First-principles data

Task: estimate the transition-state theory on optB88-vdW//r2SCAN+rVV10 result for H2O adsorbed on a full inhibitor layer of (dimethylamino)trimethylsilane (bound by SiMe3(NMe2) + H* → SiC3H9* + C2H7N; 3.9 per nm²) on amorphous Ta2O5 with 4.7 OH per nm² (1.27 nm² cell, gas at 10 Pa) (remark: r2SCAN+rVV10 missed its lab check on layers' densities and losses; one patch of a glass that a learned potential made; the slab has a lower form).
Answer: log10 of the equilibrium fractional coverage by the intact molecule, ignoring reactions (250 °C) -5.7